trigonal Ni2Al3 in P-3m1, tantalum diffusing by the vacancy mechanism, occupying the Ni lattice site, associated with a missing Ni atom by optB86b-vdW on r2SCAN geometries (remark: not checked against measurements; may not be converged with the cell's size) → solute–vacancy binding enthalpy at 0 K (positive when the pair is bound) 1.32 eV
Mo3Si in Pm-3n, Cu migration by the vacancy mechanism, on Mo's site, paired with a vacancy of Mo by PBEsol on r2SCAN geometries (remark: not checked against measurements) → solute–vacancy binding enthalpy at 0 K (positive when the pair is bound) 0.59 eV
tetragonal Ru2Al3 in I4/mmm, gold diffusing by the vacancy mechanism, starting from Au_Al + V_Al, lowest-energy pair with Au moved to the Ru site by RPBE on r2SCAN geometries (remark: not checked against measurements; the host rearranges differently round the pair and the lone vacancy) → solute–vacancy binding enthalpy at 0 K (positive when the pair is bound) 0.39 eV
PtAl2 in Fm-3m, Cr migration by the vacancy mechanism, on Al's site, paired with a vacancy of Al by r2SCAN (remark: not checked against measurements) → solute–vacancy binding enthalpy at 0 K (positive when the pair is bound) -0.02 eV